First-principles data

According to PET-OMAD-S (machine-learned potential), lonsdaleite-type tin has a K0 of 41 GPa. Measurements on Sn (tetragonal, I41/amd) find a bulk modulus of 58 GPa (298 K).
According to optB88-vdW, cubic perovskite BiGaO₃ has a K0 of 172 GPa.
At the LDA level, magnesium oxide (P4₂/mnm) (lattice fixed to that of ZnO) shows a K0 of 126 GPa. As measured, unstrained MgO (Fm-3m) has a bulk modulus of 160.3 GPa (isothermal).
According to LDA, LaGe₃ (Pm3̄m) has a K0 of 83 GPa.
At the rev-vdW-DF2 level, boron phosphide (P6̄m2) shows a K0 of 71 GPa. When BP (F-43m) is measured, the bulk modulus is 173 GPa.
At the SevenNet-l3i5 (machine-learned potential) level, In₅Sc₃N₈ (P4̄) shows a K0 of 126 GPa.
At the PBE+D3 level, γ-copper(I) bromide (F4̄3m) shows a K0 of 52 GPa. Experimentally, it has a bulk modulus of 38.7 GPa.
At the r2SCAN level, tin monoxide (Fm3̄m) shows a K0 of 107 GPa. In the lab, SnO (P4/nmm) shows a bulk modulus of 35 GPa.